Computed values

hexagonal YBe₂N₂Cl (space group P6̄m2); DFT (PBE); conduction-band effective mass 1.06 mₑ
orthorhombic ZrMo₄N₅ (space group Immm); PET-MAD-S 1.6 (machine-learned potential); atomic volume 10.6 Å³/atom
D03 GaFe₃, alternating spin-up and spin-down (110) planes; DFT (PBEsol); D(E) averaged from about 0.4 eV below to about 0.4 eV above E_F 1.137 states/eV per atom; largest on-site spin moment 2.270 μ_B; E − E_FM (reference started ferromagnetic) 120.0 meV per Fe atom; vs observed: GaFe3 (Fm-3m): ordered moment = 2.18 μB (for Fe, 298 K, site D)
tetragonal Ti₂CN (space group P4/mmm), uniaxially strained by +1.6% along [100]; DFT (PBEsol); D(E) averaged from about 0.2 eV below to about 0.2 eV above E_F 0.312 states/eV per atom; ⟨v_F⟩ 6.050 10⁵ m/s; strain energy 3.662 meV per atom; longitudinal stress in uniaxial tension (+) or compression (−) 7.735 GPa
high quartz (silicon dioxide), at 4 GPa; DFT (PBE); change in cell volume -2.901 %
tetragonal Ni₂Fe (space group I4/mmm); MEAM (force field); single-crystal elastic constant C44 82.55 GPa
monoclinic SnGe₃Si₂N₈ (space group Pm); SevenNet-0 (machine-learned potential); lowest Γ-point phonon frequency excluding acoustic modes (imaginary reported as negative) 76.62 cm-1
hexagonal PbLi₂Si (space group P6₃/mmc), at 1 GPa; LAK; atomic volume 22.9 Å³/atom